Computed values

Formula	Space group	Functional	Remark	me* [m_e]
KCsH2Cl4	I422	HSE06	-	0.44
SnPb5S3Te3	P3m1	GGA-PBEsol	doubtful: the gap is so narrow that the bands may be inverted	0.13